ωB97M-V//ωB97X-D3(BJ) predicts that the gas-phase dissociation ZnF(acac)⁺ → Zn(acac)⁺ + F (acac: acetylacetonato) (remark: not checked against measurements) has a dissociation energy D_0 of 3.29 eV. ωB97M-V//ωB97X-D3(BJ) gives bond cleavage in gaseous MoCl₂I⁻ yielding MoClI⁻ and a neutral Cl atom (remark: not checked against measurements) a dissociation energy D_0 of 3.98 eV. ωB97M-V//ωB97X-D3(BJ) gives the gas-phase dissociation ZrF4(NMe3)⁺ (in loosely held pieces) → ZrF4 + NMe3⁺ (remark: not checked against measurements) a dissociation energy D_0 of 0.24 eV. ωB97M-V//ωB97X-D3(BJ) predicts that the unimolecular decomposition of PdH⁻ to Pd and H⁻ in vacuum (remark: not checked against measurements) has a dissociation energy D_0 of 2.38 eV. ωB97M-V//ωB97X-D3(BJ) gives the gas-phase dissociation ZnEtBr⁺ → ZnBr + C2H5⁺ (remark: not checked against measurements) a dissociation energy D_0 of 1.51 eV. ωB97M-V//ωB97X-D3(BJ) predicts that the gas-phase dissociation Cu(NH3)⁺ → Cu⁺ + NH3 (remark: not checked against measurements) has a dissociation energy D_0 of 2.53 eV. ωB97M-V//ωB97X-D3(BJ) gives the unimolecular decomposition of gaseous Ir(N₂)⁺ to N₂⁺ and atomic iridium (remark: not checked against measurements) a dissociation energy D_0 of 8.74 eV. ωB97M-V//ωB97X-D3(BJ) predicts that the gas-phase dissociation InHMeCl⁻ → InHCl + CH3⁻ (remark: not checked against measurements) has a dissociation energy D_0 of 3.60 eV. ωB97M-V//ωB97X-D3(BJ) gives the gas-phase dissociation IrCp(CO)(SMe2)⁺ → IrCp(SMe2)⁺ + CO (remark: not checked against measurements; far from the other functionals) a dissociation energy D_0 of 2.36 eV. ωB97M-V//ωB97X-D3(BJ) predicts that the reaction SiHCl₂Br⁺(g) → SiHClBr⁺(g) + Cl(g) (remark: not checked against measurements) has a dissociation energy D_0 of 1.62 eV. ωB97M-V//ωB97X-D3(BJ) gives the gas-phase dissociation GeHEt3⁺ → GeEt3⁺ + H (remark: not checked against measurements) a dissociation energy D_0 of 1.03 eV. ωB97M-V//ωB97X-D3(BJ) gives B(CF₃)Cl₂⁺ → CF₃⁺ + BCl₂ (gas phase) (remark: not checked against measurements) a dissociation energy D_0 of 2.13 eV. ωB97M-V//ωB97X-D3(BJ) predicts that the reaction ScOCl⁺(g) → ScCl(g) + O⁺(g) (remark: not checked against measurements; a ground state's spin is unsure; spin-contaminated) has a dissociation energy D_0 of 11.09 eV. ωB97M-V//ωB97X-D3(BJ) gives I⁻ formation from gas-phase BiI₃⁻ by neutral loss of BiI₂ (remark: not checked against measurements) a dissociation energy D_0 of 1.46 eV. ωB97M-V//ωB97X-D3(BJ) gives the gas-phase dissociation InPhCl2⁻ → InCl2 + Ph⁻ (remark: not checked against measurements) a dissociation energy D_0 of 3.75 eV. ωB97M-V//ωB97X-D3(BJ) gives the gas-phase dissociation SiCl3(Me-amd)⁻ → SiCl2(Me-amd) + Cl⁻ (Me-amd: N,N'-dimethylacetamidinato) (remark: not checked against measurements) a dissociation energy D_0 of 1.42 eV.